Task: estimate the DFT (r2SCAN) result for a neutral O interstitial in ordered SnS0.2Te0.8 (space group C2/m, monoclinic) (simulation box of 30 atoms).
Answer: largest shift of a host atom 0.608 Å

Task: estimate the DFT-PBEsol result for a neutral O interstitial in Ni6PtMn5 (space group Pmmm, orthorhombic) (simulation box of 24 atoms).
Answer: largest shift of a host atom 0.215 Å